With HSE06-D3(BJ)//r2SCAN+rVV10, we obtain for a neutral S atom on Si's site in clean Si(001)-(2×1) surface with As as the topmost atomic layer (A = 2.36 nm² per surface cell) (remark: r2SCAN+rVV10 missed its lab check; its electronic state is in doubt; may include the trapping of the dopant's carrier; the dopant has lost some of that site's bonds) a ΔE_seg (L9 → L4, trough site between dimer rows), <0 favourable of -0.12 eV.